Computed values

formula, space group, method, density of states within about 0.4 eV of the Fermi level [states/eV per atom]
TaMoAu, "Cmmm, No. 65", rSCAN, 0.628